Calculated properties

According to r²SCAN+rVV10 with HSE06 band edges, S on the As site in Cs3AsS4 (Pnma, No. 62) (defect formation energy minimized over growth conditions) has a defect formation enthalpy with the Fermi energy at midgap of 1.21 eV.

According to r²SCAN+rVV10 with HSE06 band edges, O substituting for Te in zinc-blende ZnTe (defect formation energy minimized over growth conditions) has a defect formation enthalpy with the Fermi energy at midgap of 1.93 eV.

According to r²SCAN with HSE06 band edges, O vacancy in Ag2CuAsO4 (P1) (site 1a at 0.75 0.38 0.77, in the growth that favours it most) (remark: further charges may be stable) has a defect formation enthalpy with the Fermi energy at midgap of 0.87 eV.

According to r²SCAN+rVV10 with HSE06 band edges, the Bi vacancy in Al2BiSb (aluminum bismuth antimonide) (I-42d, No. 122) (defect formation energy minimized over growth conditions) (remark: further charges may be stable) has a defect formation enthalpy with the Fermi energy at midgap of 3.02 eV.

At the r²SCAN+rVV10 with HSE06 band edges level, Mg substituting for In in ZnInGeAs3 (Cm, No. 8) (defect formation energy minimized over growth conditions) shows a defect formation enthalpy with the Fermi energy at midgap of 0.48 eV.

According to r²SCAN with HSE06 band edges, Er substituting for Ca in CaAs2O6 (P-31m, No. 162) (defect formation energy minimized over growth conditions) has a defect formation enthalpy with the Fermi energy at midgap of 0.08 eV.

At the r²SCAN+rVV10 with HSE06 band edges level, the S vacancy in Ba3SnTeS4 (Cmcm, No. 63) (8g site at (0.23, 0.23, 0.25), under growth conditions most favorable to the defect) (remark: further charges may be stable) shows a defect formation enthalpy with the Fermi energy at midgap of 0.52 eV.

At the r²SCAN with HSE06 band edges level, Li substituting for Zn in ZnPtF6 (zinc platinum fluoride) (R-3, No. 148) (defect formation energy minimized over growth conditions) (remark: further charges may be stable) shows a defect formation enthalpy with the Fermi energy at midgap of -0.31 eV.